1. ScAl7N8 in Cm, Ag replacing Al, an ordered alloy, on the 2a site with 4 N neighbours at a mean 1.91 Å: DFT-r2SCAN Q_Bader(Ag), q = +1 0.80 e, Q_Bader(Ag), q = 0 0.65 e, Q_Bader(Ag), q = -2 0.31 e
2. Si–N bond rupture upon H3PO4 attack on the silicon nitride model compound SiF3-NHSi(OH)3 in aqueous media, 3 further explicit waters, etchant at 1 mol/L, associative path: ωB97M-V/C-PCM//B3LYP-D4 (remark: this method missed its lab check; another path, with a much lower barrier, may be taken instead; ωB97M-V's Si-N barriers are far below those from measured etch rates) effective activation Gibbs energy at 25 °C (maximum rise above the lowest preceding minimum, reactants included) 41.3 kJ/mol, base-10 logarithm of the per-bond Eyring rate in s⁻¹ at 25 °C and an etchant concentration of 1 mol L⁻¹ 5.6
3. gaseous CrCp(CO)2(NO), name: dicarbonyl(cyclopentadienyl)(nitrosyl)chromium: ωB97M-V without VV10//ωB97X-D3(BJ) (remark: not checked against measurements) isotropic static electronic polarizability 18.8 Å^3
4. MoF6(ads) → MoF5(ads) + F(ads) on Mo(321) at an O precoverage of 10.8 nm⁻², 1.11 nm² cell: rev-vdW-DF2 (remark: this method missed its lab check on clean surfaces' barriers; the layer rearranges into a higher form than its reference, and a lower one may exist; it may split as it lands; further bonds break past the saddle) activation barrier relative to the adsorbed reactant 0.26 eV
5. amorphous indium-zinc oxide (1:2 In:Zn), Zn atom (bonded to 4 O; 2.24 Å from the defect) at interstitial H (charge -1; as a hydroxyl; nearest metals Zn at 2.2 Å, Zn at 2.2 Å, Zn at 2.6 Å, In at 2.7 Å and In at 2.9 Å): DFT-r2SCAN (remark: not checked against measurements; a learned potential made the glass; it may ionize in a larger cell; metals trap two of the electrons, and in HSE06 such forms are almost never as stable as charge +1; without the cell's charged background, about 0.2 eV higher per unit of positive charge; with the core hole its sign may differ) initial-state Zn 1s core-level binding energy shift relative to the Zn average in the defect-free film 0.36 eV, Zn 1s binding energy shift without final-state effects, relative to the same atom in the absence of the defect 0.35 eV
6. hydroxylated h-La2O3(0001) with 10.0 OH/nm², reaction O-Zr(NMe2)3* + H2O → O-Zr(NMe2)2(OH)* + HNMe2 (co-reactant's ligand exchange; following O-H* + Zr(NMe2)4 → O-Zr(NMe2)3* + HNMe2; the grafted Zr is bonded to one O and two OH of the surface), 1.20 nm² cell: HSE06-D3(BJ)//r²SCAN+rVV10 (remark: r2SCAN+rVV10 missed its lab check on barriers; a higher saddle may lie on the way; the saddle covers only a later part of the step) forward barrier from the beginning of the reaction path 0.61 eV, apparent activation energy (TS relative to the separated reactants) -0.74 eV, energetic span of the reaction path, desorption included (largest rise from any state to a later one) 0.73 eV
7. amorphous-phase SnO2, one Ar atom, at one cell's lowest site, centred 1.42 Å from the nearest atom of the undisturbed glass, closest contact Ar to O 2.47 Å, at rest: r²SCAN+rVV10 (remark: a learned potential made the glass; bonds of the glass change) highest harmonic frequency of the guest (host atoms fixed) 310 cm^-1, rigid-host harmonic frequency ω of guest mode 2 (in descending order of frequency) 170 cm^-1, 3rd highest harmonic eigenfrequency of the guest with the glass immobilised 140 cm^-1
8. amorphous indium-zinc oxide (5:1 In:Zn), 60 In atoms, defect-free, quenched sample 7: LAK on r²SCAN geometries (remark: such values missed their lab check, which had only other elements; a learned potential made the glass) average magnitude of the ¹¹⁵In quadrupole coupling constant C_Q over all In atoms 199 MHz, average absolute nuclear quadrupole coupling constant (C_Q) of ¹¹⁵In for the 30 sites with 5-fold oxygen coordination 202 MHz, average absolute nuclear quadrupole coupling constant (C_Q) of ¹¹⁵In for the 28 sites with 6-fold oxygen coordination 190 MHz
9. clean (-111) face of HfO2 in the monoclinic phase, N atom (bonded to N and C, and to Hf of the surface) of intact adsorbed benzotriazole, coverage 0.76 per nm²: HSE06 ΔSCF on r²SCAN+rVV10 geometries (remark: not checked against measurements; at best metastable, as a reacted form is lower; less sure, as electrons probably drifted into a level that the hole pulls down) core-level N 1s binding-energy shift (relative to N bonded to N and C in gaseous benzotriazole) 0.95 eV
10. amorphous InGaZnO4, In atom (bonded to 5 O; 3.92 Å from the defect) at an O vacancy holding one H (charge -1; as H on metal; the missing O was bonded to 1 In and 2 Ga; nearest metals Ga at 1.7 Å, Ga at 1.8 Å, In at 2.4 Å, Zn at 2.8 Å and Zn at 3.2 Å): LAK on r²SCAN geometries (remark: such values missed their lab check, which had only other elements; a learned potential made the glass; metals trap two of the electrons, and in HSE06 such forms are almost never as stable as charge +1) ¹¹⁵In quadrupolar coupling constant C_Q 270 MHz
11. amorphous In-Ga-Zn oxide (In:Ga:Zn = 5:1:6), Zn atom (bonded to 4 O; 2.81 Å from the defect) at interstitial H (charge -1; as a hydroxyl; nearest metals In at 2.7 Å, Zn at 2.7 Å, Ga at 2.8 Å, Zn at 2.8 Å and Zn at 3.3 Å): DFT-r2SCAN (remark: such values missed their lab check; a learned potential made the glass; it may ionize in a larger cell; metals trap two of the electrons, and in HSE06 such forms are almost never as stable as charge +1) ⁶⁷Zn quadrupole coupling constant (C_Q) 18.7 MHz, asymmetry ηQ of the quadrupole coupling tensor 0.64
12. amorphous gallium-zinc oxide (1:1 Ga:Zn), Ga atom (bonded to 4 O; 3.42 Å from the defect) at an O vacancy holding one H (charge -1; as H on metal; the missing O was bonded to 1 Ga and 2 Zn; nearest metals Zn at 1.5 Å, Zn at 2.1 Å, Ga at 2.7 Å, Ga at 2.9 Å and Ga at 3.4 Å): DFT-r2SCAN (remark: not checked against measurements; a learned potential made the glass; metals trap two of the electrons; without the cell's charged background, about 0.2 eV higher per unit of positive charge; with the core hole its sign may differ) initial-state Ga 1s core-level binding energy shift relative to the Ga average in the defect-free film -0.32 eV, Ga 1s binding energy shift without final-state effects, relative to the same atom in the absence of the defect -0.14 eV
13. HfZrO4 (hafnium zirconate) in Pc, O vacancy next to Mg replacing Hf, on the O site with 2 Hf + 2 Zr neighbours at a mean 2.19 Å, net spin 1 μB at charge -1 and 0 μB at charge -2, in a metastable form at charge -1: DFT-HSE06 (remark: such energies were too low in their lab check) vertical transition energy for radiative electron capture, initial charge state -1 0.39 eV, vertical electron photoionization energy of the defect in charge state -2 2.22 eV
14. gaseous Au(PH3), name: (phosphine)gold: binary-encounter-Bethe (BEB) theory on G0W0 levels//ωB97X-D3(BJ) (remark: not checked against measurements) maximum total electron-impact ionization cross section 12.6 Å², position of the maximum in the electron ionisation cross-section 64 eV
15. BSG oxide with a 4:15 B-to-Si atomic ratio (simulation cell Si30B8O72), reaction Si-O + H2 → Si-H + H-O of one molecule with one Si-O bond, at one 1.63 Å bond picked for a low transition state and for a low product, with the attacked Si bonded to 4 O, and the leaving O to 1 B and 1 Si at an angle of 137° to the bond: r²SCAN+rVV10 (remark: the glass is a bond-switching model) ΔZPE of the pre-reaction complex (vs. free molecule + bare glass) 0.11 eV, ZPE correction to the barrier measured from the separated reactants (free gas and empty glass) 0.11 eV, ΔE_ZPE for the reaction (starting from the free gas and the empty glass) 0.28 eV
16. amorphous gallium-zinc oxide (1:5 Ga:Zn), nearest metal to an H on metal at an O vacancy holding two H (charge 0): LAK on r²SCAN geometries (remark: such values missed their lab check; a learned potential made the glass; most sites include a lasting rearrangement of the glass) maximum absolute ⁷¹Ga quadrupolar coupling constant C_Q among 6 sites where that atom is Ga 22.3 MHz, 1σ width of the distribution of ⁷¹Ga quadrupolar coupling magnitudes C_Q over 6 sites where that atom is gallium 6.7 MHz